DFT results

| Formula | System | Functional | Remark | Quadrupole coupling constant C_Q of ¹¹⁵In [MHz] | Asymmetry parameter η of the electric field gradient tensor |
|---|---|---|---|---|---|
| amorphous In-Zn mixed oxide with a molar In-to-Zn ratio of 2:1 | In atom (bonded to 5 O; 2.57 Å from the defect) at interstitial H (charge +1; as a hydroxyl; nearest metals Zn at 2.4 Å, In at 2.6 Å, In at 2.8 Å, In at 2.9 Å and In at 3.0 Å) | DFT (r2SCAN) | such values missed their lab check, which had only other elements; a learned potential made the glass; the structure isn't a minimum in HSE06 | -46 | 0.80 |